We ran PBEsol on an In-for-Si substitution (next to 4 Ge) in Si4CGe3 (R3m) (dopant: In, 25%) and found that its DOS within ~0.4 eV of EF is 0.201 states/eV per atom.
When neutral O in an interstitial position in Zr3MoC4 (R-3m) (supercell size: 32 atoms) is calculated with PBEsol, the DOS within ~0.4 eV of EF is 0.254 states/eV per atom.
We ran LDA on TiV3Co4Si4 (Pm) and found that its DOS within ~0.4 eV of EF is 0.761 states/eV per atom.
When bcc tantalum metal is calculated with PW91, the DOS within ~0.4 eV of EF is 1.286 states/eV per atom.
We ran r2SCAN on a C-for-N substitution in δ′-dititanium nitride (1 in every 10 substituted) and found that its DOS within ~0.4 eV of EF is 0.454 states/eV per atom.
We ran LDA on LiMg2Ga (Fm-3m) (remark: doubtful: the k-mesh, or the interpolation on it, may be too coarse) and found that its DOS within ~0.4 eV of EF is 0.212 states/eV per atom.
When TaNb3P3N (Pm) is calculated with revTPSS, the DOS within ~0.4 eV of EF is 0.244 states/eV per atom.
We ran WC on WAu (Pm-3m) and found that its DOS within ~0.4 eV of EF is 1.186 states/eV per atom.
When Zr substituting for Ti (site 2 of 4) in Ti7CN6 (R-3m) (4.76% Zr) is calculated with PBEsol, the DOS within ~0.4 eV of EF is 0.378 states/eV per atom.
We ran PBE on a Cu-for-Au substitution (next to 9 Au and 3 Sn) in ζ′-Au5Sn (dopant: Cu, 5%) (remark: doubtful) and found that its DOS within ~0.4 eV of EF is 0.268 states/eV per atom.
When PbSi3C2Ge2 (Pm) is calculated with r2SCAN+rVV10, the DOS within ~0.4 eV of EF is 0.203 states/eV per atom.
When NbW3C4 (Pm-3m) is calculated with PBEsol, the DOS within ~0.4 eV of EF is 0.458 states/eV per atom, the polycrystalline shear modulus in the Voigt-Reuss-Hill approximation is 182.9 GPa, the modulus of elasticity (Hill average) is 471.9 GPa and the max. Γ phonon freq. (computed cell) is 621.4 1/cm.
We ran PBE on N substituting for C (5-fold site) in InAl3C3 (P-6m2) (16.7% N) and found that its DOS within ~0.4 eV of EF is 0.206 states/eV per atom.
We ran GFN1-xTB (tight binding) on Pb substituting for Cd in LiCdC12 (P6/mmm) (1 in 4) and found that its DOS within ~0.4 eV of EF is 0.191 states/eV per atom.
We ran AM05 on alpha-zirconium and found that its DOS within ~0.4 eV of EF is 1.190 states/eV per atom.
When Pt2SSe3 (Pm) is calculated with PBE+D3(BJ), the DOS within ~0.4 eV of EF is 0.230 states/eV per atom.
We ran LDA on a Mo-for-Ta substitution in TiTaNbC3 (P3m1) (1 in every 4 substituted) and found that its DOS within ~0.4 eV of EF is 0.343 states/eV per atom.
We ran PBEsol on C substituting for N (next to 2 Ta and 4 W) in TaW2MoN4 (Amm2) (12.5% C) and found that its DOS within ~0.4 eV of EF is 0.398 states/eV per atom.
When Cu3SbSe4 (I-42m) is calculated with PBE, the DOS within ~0.4 eV of EF is 0.474 states/eV per atom.
We ran TPSS on Ge2PbC3 (P3m1) and found that its DOS within ~0.4 eV of EF is 0.178 states/eV per atom.
When TiTaCN (R3m) is calculated with LDA, the DOS within ~0.4 eV of EF is 0.335 states/eV per atom.
When Ni3RuSi8 (Pm-3m) is calculated with PBE (remark: doubtful), the DOS within ~0.4 eV of EF is 0.242 states/eV per atom.
We ran LDA on In4As2NSb (Pm) and found that its DOS within ~0.4 eV of EF is 0.132 states/eV per atom.
We ran PBE on a neutral Co-on-Pd antisite in Co3PdSi4 (R3) (32-atom cell) and found that its DOS within ~0.4 eV of EF is 0.338 states/eV per atom.